Calculated properties

Ni2B [I4/mcm]; RPBE + Boltzmann transport (remark: the same calculation in r2SCAN missed its lab check); electrical resistivity due to phonon scattering at 295 K, current along a 10.9 micro-ohm cm; ρ_c(295 K), phonon-limited 7.25 micro-ohm cm; phonon-limited electrical resistivity at 295 K, averaged over directions 9.31 micro-ohm cm
In-Ga-Zn oxide (amorphous, 1:3:6 metal atomic ratio), Zn atom (bonded to 4 O; 3.72 Å from the defect) at interstitial H (charge -1; as a hydroxyl; nearest metals Zn at 2.4 Å, Zn at 2.4 Å, Zn at 2.6 Å, Ga at 2.7 Å and Ga at 2.8 Å); r²SCAN (remark: such values missed their lab check; a learned potential made the glass; metals trap two of the electrons, and in HSE06 such forms are almost never as stable as charge +1; includes a lasting rearrangement of the glass); ⁶⁷Zn NQCC (C_Q) 32.7 MHz; asymmetry parameter of the nuclear quadrupole interaction 0.24
Cl_O in amorphous In-Ga oxide (In:Ga = 1:1), Fermi level at the conduction band edge, reference states ½Cl2 and ½O2, oxygen site with original nearest neighbors Ga (2.02 Å) and In (2.09, 2.17, 2.33 Å); DD-PBE0 (remark: a learned potential made the glass; not checked against measurements; one site in one model); defect formation energy, q = +1 2.87 eV
SiC [F-43m], Si on C's site at the antiphase boundary on (110), after sliding sideways from the ideal structure, charge 0; PBEsol on r2SCAN geometries (remark: not checked against measurements; the reference site may not be converged); E_seg at the site nearest the fault plane, negative for binding -2.387 eV
YF3 bulk [Pnma], etch reaction YF3(s) + 3 Hhfac(g) → Y(hfac)3(g) + 3 HF(g); rev-vdW-DF2//r2SCAN+rVV10 (remark: only r2SCAN+rVV10 has a lab check's verdict); ΔE_rxn per atom removed (overall reaction) 2.56 eV
In-substituted 3C-SiC (F-43m) at a doping level of 1.5×10²¹ atoms/cm³ (3.12% of C lattice positions), neutral dopants on a regular lattice, r2SCAN cell of the dopant-free crystal, SOC off; LAK on r2SCAN geometries (remark: not checked against measurements; the conduction band edge is ill-defined); minority-spin energy shift of the lowest split CBM component (doped minus undoped) -0.362 eV; spectral weight of the lowest minority-spin CBM-derived level 29 %; doping-induced energy shift of the second-lowest CBM sublevel, minority spin 0.172 eV; 2nd-lowest E_c sublevel spectral weight (minority spin) 64 %
gas-phase reaction As(NMe2)3 + HF → AsF(NMe2)2 + HNMe2; transition-state theory on CCSD(T)//PBE0-D3(BJ) (remark: not checked against measurements; the reactants first form a complex; the barrier from the reactants' complex may be much higher); log10 of the pseudo-first-order rate constant in s⁻¹ at 100 Pa of co-reactant and 200 °C 1.2; log10 of the pseudo-first-order rate constant in s⁻¹ at 100 Pa of co-reactant and 300 °C 1.4; log10 of the pseudo-first-order rate constant in s⁻¹ at 100 Pa of co-reactant and 400 °C 1.6
In-Ga-Zn oxide (amorphous, 4:1:1 metal atomic ratio), O atom (of a hydroxyl; neighbours In at 2.16 Å (which has 6 O), Zn at 2.21 Å (5 O), In at 2.40 Å (5 O); H at 1.002 Å; 1.0 Å from the defect) at interstitial H (charge -1; as a hydroxyl; nearest metals In at 2.6 Å, In at 2.6 Å, Zn at 2.7 Å, In at 2.8 Å and In at 2.8 Å); HSE06 on r2SCAN geometries (remark: such values missed their lab check; a learned potential made the glass; metals trap two of the electrons, and in HSE06 such forms are almost never as stable as charge +1); ¹⁷O QCC (C_Q) -2.78 MHz; asymmetry parameter of the nuclear quadrupole interaction 0.61
the aqueous cleavage of the Si-Br bond of SiH3-Br by acid hydrolysis with H3O⁺, 3 further explicit waters, etchant at 1 mol/L, associative path; ωB97M-V/SMD//B3LYP-D4 (remark: this method missed its lab check; probably too high, as the hydronium must stay beside the bond); relative electronic energy of the pre-reactive complex (separated reactants set to zero) -19.0 kJ mol⁻¹; electronic energy of the intermediate (IM, adduct) relative to the separated-reactant asymptote -19.6 kJ mol⁻¹; ΔE(TS2, Si–Br cleavage + H transfer) vs. separated reactants -4.6 kJ mol⁻¹; electronic energy of the post-reactive complex measured from the reactants at infinite separation -22.6 kJ mol⁻¹
tetragonal niobium trialuminide (Al3Nb) [I4/mmm], antisite mixing between the sublattices, D0_22 phase, LRO parameter η = 0.50, 1 = fully ordered, 0 = fully disordered; r2SCAN on PBEsol geometries (remark: a cell changed shape, which a film might not allow); g(E_F), electronic density of states per atom at the Fermi level 0.42 states/(eV atom); energy per atom relative to the perfect crystal 0.265 eV atom⁻¹
NbC [Fm-3m], H trapped at a vacancy of C, H next to 6 Nb; RPBE on rescaled r2SCAN geometries (remark: not checked against measurements); vacancy trapping energy of interstitial hydrogen neglecting zero-point energy (positive when trapping is favorable) 1.97 eV; vacancy trap binding energy for the hydrogen interstitial (attraction positive, r2SCAN ZPVE included) 2.14 eV
amorphous In-Ga-Zn oxide (In:Ga:Zn = 2:2:1), Ga atom (bonded to 5 O at 1.85 to 2.11 Å), defect-free, quenched sample 4; HSE06 on r2SCAN geometries (remark: such values missed their lab check; a learned potential made the glass); C_Q (e²qQ/h) of ⁷¹Ga -15.1 MHz
amorphous InGaZnO4, O atom (of those within 4 Å) whose 1s level changes most at an O vacancy (charge 0); r2SCAN with a full core hole (remark: such values missed their lab check; a learned potential made the glass; some sites may ionize in a larger cell; some sites include a lasting rearrangement of the glass); average centre of mass of the K-edge X-ray absorption spectra of the 3 oxygen atoms bound to 2 Ga and 1 Zn, taken between 528 and 548 eV with 1 eV broadening on an energy axis calibrated to the measured ZnO peak 538.75 eV; average centre of mass of the K-edge X-ray absorption spectra of the 6 oxygen atoms bound to 1 Ga and 2 Zn, taken between 528 and 548 eV with 1 eV broadening on an energy axis calibrated to the measured ZnO peak 538.64 eV; average centre of mass of the K-edge X-ray absorption spectra of the 6 oxygen atoms bound to 2 In and 1 Ga, taken between 528 and 548 eV with 1 eV broadening on an energy axis calibrated to the measured ZnO peak 538.56 eV; 8-site mean of the normalised first moment M_1/M_0 of the O K-edge XAS for absorbers bonded to 2 In, 1 Ga and 1 Zn (528–548 eV integration window, 1 eV broadening, calibrated against the measured ZnO peak) 538.53 eV; average centre of mass of the K-edge X-ray absorption spectra of the 3 oxygen atoms bound to 2 In and 2 Zn, taken between 528 and 548 eV with 1 eV broadening on an energy axis calibrated to the measured ZnO peak 538.64 eV; average centre of mass of the K-edge X-ray absorption spectra of the 3 oxygen atoms bound to 3 In and 1 Ga, taken between 528 and 548 eV with 1 eV broadening on an energy axis calibrated to the measured ZnO peak 538.37 eV
the gas-phase dissociative electron attachment e⁻ + Y(EtCp)3 → Y(EtCp)2⁻ + EtCp; r2SCAN-D4//ωB97X-D3(BJ) (remark: not checked against measurements); thermochemical threshold at 0 K 3.36 eV
In-Ga-Zn oxide (amorphous, 3:1:2 metal atomic ratio), O atom (of those within 4 Å) whose 1s level changes most at interstitial H (charge -1); HSE06 ΔSCF on r2SCAN geometries (remark: not checked against measurements; a learned potential made the glass; some sites aren't minima in HSE06; some sites include a lasting rearrangement of the glass; most sites probably have a lower form); O 1s XPS BE shift variability between sites (1 SD, n = 22) 0.33 eV
Ti [P63/mmc], Co migration by the vacancy mechanism, on Ti's site, paired with a vacancy of Ti; r²SCAN; m_Co, lowest-energy state 1.52 Bohr magnetons; relaxation volume Ω_rel of the lowest-energy state -12.5 Å³; closest Co-Ti contact in the lowest-energy structure 2.62 angstrom
monoclinic intermetallic AuAl [P2_1/m], 0.2 at.% excess Au, monoclinic angle β = 92°; PBEsol + transition-state theory with r2SCAN vibrations (remark: the same calculation in r2SCAN missed its lab check on diffusion in compounds; a lower path may exist); Arrhenius activation energy at 300 °C of the net-transport (not tracer) diffusivity of Au (across (100)) 1.36 eV; log10 of the net-transport (not tracer) diffusivity of Au in cm²/s at 100 °C (across (100)) -22.8; log10 of the net-transport (not tracer) diffusivity of Au in cm²/s at 300 °C (across (100)) -16.4; log10 of the net-transport (not tracer) diffusivity of Au in cm²/s at 400 °C (across (100)) -14.6
gaseous VOBr⁻, anion of: bromooxovanadium; ωB97M-V//ωB97X-D3(BJ); ground-state 2S + 1 value 4
O-site vacancy in 1:3 In:Zn amorphous oxide (cation atomic ratio), average over sites, Fermi energy at the conduction band bottom, with respect to ½O2; HISS (remark: a learned potential made the glass; not checked against measurements); defect formation energy, q = +2 3.86 eV
OH on chlorinated r-TiO2(110) with terminal and bridging Cl densities of 2.6 and 2.6 nm⁻², undissociated, 0.87 molecules/nm²; r2SCAN+rVV10 (remark: a bond of the surface opens); adsorbate charge state from Bader charge analysis (net charge, electron gain negative) -0.59 e; VL shift upon adsorption -0.14 eV; adsorbate spin magnetic moment from Hirshfeld partitioning (absolute value) 0.00 Bohr magnetons
gaseous COCl2, name: carbonyl chloride; CCSD(T)//ωB97X-D3(BJ); IE_v 11.90 eV; adiabatic IP 11.52 eV
the gas-phase dissociative electron attachment e⁻ + VO2Cl → VOCl⁻ + O; r2SCAN-D4//ωB97X-D3(BJ) (remark: not checked against measurements); thermochemical threshold at 0 K 4.04 eV
wurtzite ZnO [P63mc], vacancy of O next to a vacancy of O, in its lowest form at each charge; HSE06 (remark: the pair may not be bound; its two charges lie on unlike sites or axes; not checked against measurements); (+2/0) defect level above the top of the valence band 1.90 eV; pressure dependence of the (+2/0) level above E_V, d(E_T − E_V)/dP -67 meV/GPa; d(E_C − E_T)/dp, +2/0 level 83 meV/GPa
epitaxial Pd strained to the in-plane lattice of Ir(110), 1 ML film; r2SCAN+rVV10; surface work function 4.80 eV; shortest interfacial bond length to substrate Ir 2.69 angstrom; Bader charge q per atom, first atomic layer -0.02 e; absolute Hirshfeld spin moment per atom of the top layer 0.02 Bohr magnetons; first moment of the top layer's d-projected DOS relative to E_F -2.27 eV
short-circuited thin-film capacitor of (001)-oriented P4mm PbTiO3 contacted by the RuO2 planes of two SrRuO3(001) electrodes, 17 cation planes thick, ending in PbO, cubic perovskite SrRuO3 strained to fit the film, abrupt single-domain model, with Ba in place of all the outermost cations at its top interface; RPBE on r2SCAN+rVV10 geometries (remark: not checked against measurements; carriers spilled into the film in r2SCAN+rVV10, so barriers and fields reflect a pinned band edge, not the interface; sensitive to spin; a band edge is near the Fermi level in r2SCAN+rVV10, so carriers may spill into the film); Φ_Bn(P↑) − Φ_Bn(P↓), averaged over both interfaces -0.33 eV
amorphous HfO2 surface with OH at an areal density of 6.7 nm⁻², F atom (bonded to Hf of the surface; accepting an H bond from O) of reacted HF (split into F (on Hf) and H (on O)), areal coverage of 0.84 per square nanometer; r2SCAN on r2SCAN+rVV10 geometries (remark: one small patch, and a learned potential made the glass; other products may be lower); ground-state q_Bader(F) -0.76 e; Bader charge on F in the core-hole state, including the charge of the hole 0.00 e; gain in QTAIM electron population of the adsorbate due to the core hole (exaggerates the charge transfer) 0.23
isolated neutral In–W atom pair, lowest state found, E(AB) − E(A) − E(B); scalar-relativistic MP2 (remark: not checked against measurements); interaction energy ΔE_int at 0.45 Å 5555.2 eV; interaction energy ΔE_int at 0.9 Å 433.7 eV; interaction energy ΔE_int at 1 Å 271.4 eV
tetragonal (P42/nmc) HfO2 doped with Sc on 6.25% of the cation sites, with compensating vacancies on 1.56% and uncompensated vacancies on 3.12% of the O sites, zero external stress, random alloy modelled by one Hf30Sc2O61 SQS; HSE06 on r2SCAN+rVV10 geometries (remark: not checked against measurements; the tetragonal cell is distorted, and is tetragonal only on average); offset of the highest occupied level from that of the polar Pca2_1 phase, aligned at the anions 0.52 eV; ΔE_CBM vs polar Pca21 phase (anion alignment) 0.46 eV
Hf0.5Zr0.5O2:Ge (polar orthorhombic, Pca2_1) with Ge on 3.12% of cation sites and 1.56% of O sites vacant, the vacancies uncompensated, σ = 0, Zr16Hf15GeO63 SQS (one configuration), monodomain, direction 1 = longest axis, direction 3 = +P defined from the fluorite structure; LDA (remark: not checked against measurements); C11 392 GPa; C22 377 GPa; C33 368 GPa; C23 126 GPa; C13 122 GPa; C12 155 GPa
manganese-doped Hf0.5Zr0.5O2 in the polar Pca2_1 phase, Mn on 3.12% of cation sites with compensating V_O on 1.56% of O sites, zero external stress, random alloy modelled by one Zr16Hf15MnO63 SQS; r2SCAN+rVV10; mean q_B(Mn) 1.50 e; mean q_B(Hf) 2.73 e; mean q_B(Zr) 2.69 e; mean q_B(O) -1.36 e
V_O + N near the interface of a-HfO2 on a-In2O3, at a depth of 1.0 Å in amorphous HfO2 from interface 1; HSE06 (remark: one site in one model); total spin magnetic moment (q = +2) 1 Bohr magnetons; distance from the N atom to its nearest bonded neighbor, O, in the +2 charge state 1.325 angstrom; IAO-based partial atomic charge on N at total charge +2 -0.36 e; peak single-atom spin from Hirshfeld population analysis, on N, in the +2 charge state 0.51 Bohr magnetons
POF3 on Mo(110); r2SCAN+rVV10//rev-vdW-DF2 (remark: the same calculation in rev-vdW-DF2 missed its lab check); chemisorption or physisorption energy (negative if bound) -1.90 eV; E_form using H2O, PH3, HF and H2 gases as references -3.94 eV